Simulation summary

WC predicts that LiBaAs (space group P-6m2) has a volume of 26.4 Å³/atom. HSE06 hybrid DFT predicts that rhombohedral Pb$_{4}$CdS$_{5}$ (space group R$\bar{3}$m) has a volume of 25.2 Å³/atom.